rock-salt PbSe (Fm-3m), C on Pb's site by r2SCAN+rVV10 (remark: a lower state may be missing) -> number of unpaired electrons (q = +1) 1, local magnetic moment on the C atom in charge state +1, within its PAW sphere 0.34 μ_B
ordered ZnSe<sub>0.25</sub>S<sub>0.75</sub> (P-43m, cubic), molybdenum on the zinc site (MoZn), ordered alloy by r²SCAN (remark: the spin is unsure) -> number of unpaired electrons (q = +2) 2, number of unpaired electrons (q = +1) 3, number of unpaired electrons (q = 0) 4, number of unpaired electrons (q = -1) 5, local magnetic moment on the Mo atom in charge state +2, within its PAW sphere 1.63 μ_B, local magnetic moment on the Mo atom in charge state +1, within its PAW sphere 2.34 μ_B
stibnite Sb<sub>2</sub>S<sub>3</sub> (Pnma, orthorhombic), ruthenium at an interstitial site (Ru<sub>i</sub>) by r2SCAN+rVV10 (remark: the spin is unsure; a lower state may be missing) -> number of unpaired electrons (q = +6) 0.0, number of unpaired electrons (q = +3) 1, number of unpaired electrons (q = +2) 0.0, number of unpaired electrons (q = -2) 0.0, number of unpaired electrons (q = -4) 0.0, local magnetic moment on the Ru atom in charge state +3, within its PAW sphere 0.67 μ_B
inverse spinel SnZn<sub>2</sub>O<sub>4</sub> (P4<sub>1</sub>22, tetragonal), tungsten on the zinc site (WZn), Wyckoff 4a site, 6-fold coordinated by O, mean neighbour distance 2.13 Å by r²SCAN (remark: a lower state may be missing; the spin is unsure) -> number of unpaired electrons (q = +4) 0.0, number of unpaired electrons (q = +3) 1, number of unpaired electrons (q = +2) 2, local magnetic moment on the W atom in charge state +3, within its PAW sphere 0.83 μ_B, local magnetic moment on the W atom in charge state +2, within its PAW sphere 1.67 μ_B
Al<sub>2</sub>MgO<sub>4</sub> spinel (Fd-3m, cubic), phosphorus at an interstitial site (P<sub>i</sub>) by r²SCAN (remark: the spin is unsure; a lower state may be missing) -> number of unpaired electrons (q = +3) 0.0, number of unpaired electrons (q = +1) 0.0, number of unpaired electrons (q = 0) 1, number of unpaired electrons (q = -1) 0.0
ordered Hf<sub>0.5</sub>Zr<sub>0.5</sub>O<sub>2</sub> (Cmmm, orthorhombic), rhodium on the zirconium site (RhZr) by r²SCAN (remark: the spin is unsure) -> number of unpaired electrons (q = +2) 3, number of unpaired electrons (q = +1) 2, number of unpaired electrons (q = 0) 1, number of unpaired electrons (q = -1) 0.0, number of unpaired electrons (q = -2) 1, number of unpaired electrons (q = -3) 2
MgZnSe2 (P-4m2), Mn on Zn's site, an ordered alloy by r2SCAN+rVV10 -> number of unpaired electrons (q = +1) 4, number of unpaired electrons (q = 0) 5, local magnetic moment on the Mn atom in charge state +1, within its PAW sphere 4.13 μ_B, local magnetic moment on the Mn atom in charge state 0, within its PAW sphere 4.39 μ_B
cubic La<sub>2</sub>O<sub>3</sub>, magnesium on the lanthanum site (MgLa), Wyckoff 8a site, 6-fold coordinated by O, mean neighbour distance 2.45 Å by r²SCAN -> number of unpaired electrons (q = +2) 1, number of unpaired electrons (q = +1) 0.0, number of unpaired electrons (q = -1) 0.0, local magnetic moment on the Mg atom in charge state +2, within its PAW sphere 0.00 μ_B
Si<sub>2</sub>CN<sub>4</sub> (Aea2, orthorhombic), indium on the carbon site (InC) by r²SCAN -> number of unpaired electrons (q = +2) 1, number of unpaired electrons (q = +1) 0.0, number of unpaired electrons (q = 0) 1, number of unpaired electrons (q = -1) 0.0, number of unpaired electrons (q = -2) 1, number of unpaired electrons (q = -3) 0.0
ordered Ga<sub>0.125</sub>Al<sub>0.875</sub>N (Cm, monoclinic), palladium on the aluminum site (PdAl), ordered alloy, Wyckoff position 2a, coordinated by 4 N at an average distance of 1.90 Å by r²SCAN (remark: the spin is unsure) -> number of unpaired electrons (q = +2) 1, number of unpaired electrons (q = +1) 2, number of unpaired electrons (q = 0) 3, number of unpaired electrons (q = -1) 2, number of unpaired electrons (q = -2) 1, number of unpaired electrons (q = -3) 0.0
ordered In<sub>0.5</sub>Al<sub>0.5</sub>P (P-4m2, tetragonal), magnesium on the aluminum site (MgAl) by r²SCAN -> number of unpaired electrons (q = 0) 1, number of unpaired electrons (q = -1) 0.0, local magnetic moment on the Mg atom in charge state 0, within its PAW sphere 0.00 μ_B
1T-HfS<sub>2</sub> (P-3m1, trigonal), platinum at an interstitial site (Pt<sub>i</sub>) by r2SCAN+rVV10 (remark: the spin is unsure; a lower state may be missing) -> number of unpaired electrons (q = +4) 0.0, number of unpaired electrons (q = +3) 1, number of unpaired electrons (q = 0) 0.0, local magnetic moment on the Pt atom in charge state +3, within its PAW sphere 0.40 μ_B
AlSb, rhenium on the aluminum site (ReAl) by r2SCAN+rVV10 (remark: the spin is unsure) -> number of unpaired electrons (q = +2) 2, number of unpaired electrons (q = 0) 0.0, number of unpaired electrons (q = -1) 1, local magnetic moment on the Re atom in charge state +2, within its PAW sphere 1.65 μ_B, local magnetic moment on the Re atom in charge state -1, within its PAW sphere 0.56 μ_B
monoclinic ZrO<sub>2</sub>, rhenium on the zirconium site (ReZr) by r²SCAN (remark: the spin is unsure) -> number of unpaired electrons (q = -3) 0.0
α-Ga<sub>2</sub>O<sub>3</sub> (R-3c, rhombohedral), platinum at an interstitial site (Pt<sub>i</sub>) by r²SCAN (remark: the spin is unsure; a lower state may be missing) -> number of unpaired electrons (q = +3) 1, number of unpaired electrons (q = +2) 0.0, number of unpaired electrons (q = 0) 0.0, local magnetic moment on the Pt atom in charge state +3, within its PAW sphere 0.54 μ_B
ordered AlSb<sub>0.125</sub>As<sub>0.875</sub> (F-43m, cubic), chromium at an interstitial site (Cr<sub>i</sub>), ordered alloy by r²SCAN (remark: a lower state may be missing) -> number of unpaired electrons (q = +2) 4, number of unpaired electrons (q = +1) 5, local magnetic moment on the Cr atom in charge state +2, within its PAW sphere 3.37 μ_B, local magnetic moment on the Cr atom in charge state +1, within its PAW sphere 3.54 μ_B